With DFT (PBEsol), we obtain for the (010) surface plane of TlInF3 (space group No. 12) (slab thickness = 4.4 Å) an ionization energy of 6.60 eV.

Calculations on a two-dimensional crystal of Pb5S2I6 (space group No. 12) (3-layer slab) with r2SCAN+rVV10 yield an ionization energy of 6.06 eV.

With HSE06 hybrid DFT, we obtain for the (010) surface plane of PbSnSSe (space group No. 8) (slab thickness = 10.6 Å) an ionization energy of 5.22 eV.

With HISS+SOC, we obtain for the (010) surface of CuPbAsO4 (space group P-1) (11.4 Å film) an ionization energy of 6.96 eV.

With r2SCAN meta-GGA, we obtain for the (100) surface plane of ScTaO4 (space group No. 31) (slab thickness = 3.9 Å) an ionization energy of 7.94 eV.

Calculations on the (100) surface of Sr2CoTcO6 (space group I4/m) (8.2 Å film) with HSE06 hybrid DFT (remark: not the ground state) yield an ionization energy of 5.43 eV.

With HSE06 hybrid DFT, we obtain for the (100) surface plane of SrSeO3 (space group No. 62) (slab thickness = 6.2 Å) an ionization energy of 6.55 eV.

Calculations on the (100) surface plane of K2PtH4 (space group No. 136) (slab thickness = 8.3 Å) with r2SCAN meta-GGA yield an ionization energy of 4.93 eV.

With WC, we obtain for the (010) surface plane of ScBiSe3 (space group No. 11) (slab thickness = 7.9 Å) an ionization energy of 5.59 eV.

Calculations on the (11-20) surface plane of ordered Hg0.5Zn0.5S0.75Te0.25 (space group No. 156) (slab thickness = 10.1 Å) with DFT-LDA yield an ionization energy of 5.17 eV.

Calculations on the (010) surface plane of ordered Sr0.5Ca0.5O2 (space group No. 12) (slab thickness = 4.7 Å) with DFT (PBEsol) yield an ionization energy of 3.69 eV.

With MS0, we obtain for a (111)-cut slab of CeO2 (thickness ≈ 9 Å, S substituted for the outermost O) an ionization energy of 7.85 eV.

Calculations on the (010) surface of Li2TlCl3 (space group Immm) (12.8 Å film) with vdW-DF-C09 yield an ionization energy of 6.19 eV.

Calculations on the (001) surface plane of AgNiO2 (space group No. 15) (slab thickness = 7.4 Å) with HSE12 (remark: doubtful: this k-mesh is coarse for a metal) yield an ionization energy of 6.34 eV.

With HSE12, we obtain for the (11-20) surface of KLiTlSb (space group R3m) (7.1 Å film) an ionization energy of 3.84 eV.

With r2SCAN+rVV10, we obtain for the (100) surface plane of AgCd2AlO4 (space group No. 121) (slab thickness = 10.1 Å) an ionization energy of 6.61 eV.

Calculations on the (110) surface plane of BeHgS2 (space group No. 122) (slab thickness = 3.8 Å) with PBEsol+D3(BJ) yield an ionization energy of 6.43 eV.

Calculations on the (11-20) surface plane of RbScS2 (space group No. 166) (slab thickness = 5.7 Å) with DFT (PBEsol) yield an ionization energy of 4.15 eV.

With SOGGA, we obtain for the (110) surface plane of PbClBr (space group No. 62) (slab thickness = 5.9 Å) an ionization energy of 6.60 eV.

Calculations on the (001) surface plane of Mn2CuAs2O8 (space group No. 2) (slab thickness = 12.3 Å) with HSE06 hybrid DFT yield an ionization energy of 7.01 eV.

With optB86b-vdW, we obtain for the (100) surface plane of ordered In0.2Al0.8P0.4As0.6 (space group No. 44) (slab thickness = 8.0 Å) an ionization energy of 5.29 eV.

With HSE06 hybrid DFT, we obtain for the (001) surface plane of SrTeO4 (space group No. 13) (slab thickness = 10.6 Å) an ionization energy of 7.25 eV.

Calculations on the (11-20) surface plane of ScAg2InO4 (space group No. 164) (slab thickness = 8.1 Å) with TM yield an ionization energy of 4.90 eV.

With DFT-LDA, we obtain for the (110) surface plane of Rb3CoH6 (space group No. 225) (slab thickness = 11.9 Å) an ionization energy of 2.68 eV.

With DFT (PBEsol), we obtain for the (11-20) surface plane of CsYSnCl6 (space group No. 149) (slab thickness = 3.6 Å) an ionization energy of 6.45 eV.

With r2SCAN+SOC, we obtain for the (110) surface plane of HgGeSb2 (space group No. 122) (slab thickness = 9.0 Å) an ionization energy of 4.61 eV.

Calculations on the (101) surface of Ca4InSb (space group P4/mmm) (8.6 Å film) with MS-PBEl yield an ionization energy of 2.29 eV.

With r2SCAN meta-GGA, we obtain for the (11-20) surface plane of wurtzite AlP (space group No. 186) (slab thickness = 7.7 Å) an ionization energy of 6.12 eV.

Calculations on a two-dimensional crystal of AuCoF6 (space group No. 2) (2-layer slab) with r2SCAN meta-GGA yield an ionization energy of 8.73 eV.

Calculations on a two-dimensional crystal of LaTlI (space group No. 164) (1 monolayer) with EV93 yield an ionization energy of 3.77 eV.

With HSE12s, we obtain for the (001) surface plane of Mg2NF (space group No. 141) (slab thickness = 7.5 Å) an ionization energy of 4.60 eV.

With HSE06 hybrid DFT, we obtain for the (001) surface plane of Ca2LaSbO6 (space group No. 14) (slab thickness = 16.5 Å) (remark: doubtful: the cells may differ in a second way, such as a distortion that only some of them made, so their differences needn't come from the stated change) an ionization energy of 5.36 eV.